DFT results

r²SCAN+rVV10 gives the reaction Si-O + H2O → Si-OH + H-O of one molecule with one Si-O bond in amorphous SiOCN with 11% H (modelled as Si40O40N18C10H14) (at one 1.62 Å bond picked as typical, with the attacked Si bonded to 3 O and 1 N, and the leaving O to 2 Si at an angle of 120° to the bond) (remark: not checked against measurements; the glass is a bond-switching model) an energy of the unreacted molecule adjacent to the bond vs. the isolated molecule and guest-free glass of -0.65 eV.
PBE0-D3(BJ) on r²SCAN+rVV10 geometries predicts that the reaction Ta-O + NH3 → Ta-NH2 + H-O of one molecule with one Ta-O bond in Ta2O5 glass (at one 2.07 Å bond picked as typical, with the attacked Ta bonded to 6 O, and the leaving O to 3 Ta at angles of 106° and 106° to the bond) (remark: not checked against measurements; a learned potential made the glass; other bonds change too; the search is unsure in glasses with a metal) has an energy of the unreacted molecule adjacent to the bond vs. the isolated molecule and guest-free glass of 0.46 eV.
rev-vdW-DF2 on r²SCAN+rVV10 geometries predicts that the reaction Hf-O + H2O → Hf-OH + H-O of one molecule with one Hf-O bond in Hf2Si2O5N2 glass (at one 2.02 Å bond picked for a low transition state, with the attacked Hf bonded to 3 O and 2 N, and the leaving O to 3 Hf at angles of 122° and 133° to the bond) (remark: not checked against measurements; a learned potential made the glass; other bonds change too; the search is unsure in glasses with a metal) has an energy of the unreacted molecule adjacent to the bond vs. the isolated molecule and guest-free glass of -1.63 eV.
rev-vdW-DF2 on r²SCAN+rVV10 geometries predicts that the reaction Si-O + HF → Si-F + H-O of one molecule with one Si-O bond in borophosphosilicate glass (BPSG) with 3 B and 2 P atoms per 14 Si atoms (Si28B6P4O75 cell) (at one 1.61 Å bond picked for a low product, with the attacked Si bonded to 4 O, and the leaving O to 1 B and 1 Si at an angle of 130° to the bond) (remark: not checked against measurements; the glass is a bond-switching model) has an energy of the unreacted molecule adjacent to the bond vs. the isolated molecule and guest-free glass of -0.18 eV.
PBE0-D3(BJ) on r²SCAN+rVV10 geometries gives the reaction Si-CH3 + H2 → Si-H + CH4 of one molecule with one Si-CH3 bond in hydrogenated a-SiCN containing 39 atom % H (Si36N22C28H54 supercell) (at one 1.87 Å bond picked for a low transition state, with the attacked Si bonded to 2 N and 2 C, and the leaving C to 3 H and 1 Si at angles of 109°, 110° and 114° to the bond) (remark: not checked against measurements; the glass is a bond-switching model) an energy of the unreacted molecule adjacent to the bond vs. the isolated molecule and guest-free glass of -0.12 eV.
r²SCAN on r²SCAN+rVV10 geometries gives the reaction Si-O + H2 → Si-H + H-O of one molecule with one Si-O bond in amorphous silicon oxycarbide with 9% C and no H (modelled as Si42C10O64) (at one 1.61 Å bond picked as typical, with the attacked Si bonded to 4 O, and the leaving O to 2 Si at an angle of 121° to the bond) (remark: not checked against measurements; the glass is a bond-switching model) an energy of the unreacted molecule adjacent to the bond vs. the isolated molecule and guest-free glass of -0.04 eV.
r²SCAN on r²SCAN+rVV10 geometries predicts that the reaction C=C + HF → C(F)-CH of one molecule with one C=C bond in hydrogenated amorphous carbon (a-C:H, 36 at.% H, C96H54 cell) (at one 1.35 Å bond picked as typical, with the attacked C bonded to 3 C, and the double bond's other C to 1 H and 2 C at angles of 120° and 124° to the bond) (remark: not checked against measurements; the glass is a bond-switching model) has an energy of the unreacted molecule adjacent to the bond vs. the isolated molecule and guest-free glass of -0.27 eV.
r²SCAN+rVV10 gives the reaction Si-O + H2 → Si-H + H-O of one molecule with one Si-O bond in organosilicate glass (SiCOH) with one methyl group to each Si (modelled as Si22C22O33H66) (at one 1.63 Å bond picked for a low product, with the attacked Si bonded to 3 O and 1 C, and the leaving O to 2 Si at an angle of 135° to the bond) (remark: not checked against measurements; the glass is a bond-switching model) an energy of the unreacted molecule adjacent to the bond vs. the isolated molecule and guest-free glass of 0.25 eV.
rev-vdW-DF2 on r²SCAN+rVV10 geometries predicts that the reaction Si-O + HCl → Si-Cl + H-O of one molecule with one Si-O bond in amorphous carbon-doped silicon oxide (SiCOH) with a methyl/Si molar ratio of one third (represented by Si30C10O55H30) (at one 1.62 Å bond picked as typical, with the attacked Si bonded to 4 O, and the leaving O to 2 Si at an angle of 132° to the bond) (remark: not checked against measurements; the glass is a bond-switching model) has an energy of the unreacted molecule adjacent to the bond vs. the isolated molecule and guest-free glass of -0.31 eV.
PBE0-D3(BJ) on r²SCAN+rVV10 geometries predicts that the reaction Si-O + H2O → Si-OH + H-O of one molecule with one Si-O bond in CaMgSi2O6 glass (at one 1.7 Å bond picked for a low transition state, with the attacked Si bonded to 5 O, and the leaving O to 2 Si at an angle of 126° to the bond) (remark: not checked against measurements; a learned potential made the glass; other bonds change too; the search is unsure in glasses with a metal) has an energy of the unreacted molecule adjacent to the bond vs. the isolated molecule and guest-free glass of -0.56 eV.
rev-vdW-DF2 on r²SCAN+rVV10 geometries predicts that the reaction Si-O + HF → Si-F + H-O of one molecule with one Si-O bond in densified vitreous SiO2 (at one 1.63 Å bond picked as typical, with the attacked Si bonded to 4 O, and the leaving O to 2 Si at an angle of 148° to the bond) (remark: not checked against measurements; the glass is a bond-switching model) has an energy of the unreacted molecule adjacent to the bond vs. the isolated molecule and guest-free glass of 0.80 eV.
r²SCAN on r²SCAN+rVV10 geometries gives the reaction Si-O + HBr → Si-Br + H-O of one molecule with one Si-O bond in amorphous porous organosilicate (SiCOH) with a 2:3 molar ratio of methyl groups to silicon (Si27C18O45H54 structural model) (at one 1.64 Å bond picked for a low transition state, with the attacked Si bonded to 3 O and 1 C, and the leaving O to 2 Si at an angle of 133° to the bond) (remark: not checked against measurements; the glass is a bond-switching model) an energy of the unreacted molecule adjacent to the bond vs. the isolated molecule and guest-free glass of -0.23 eV.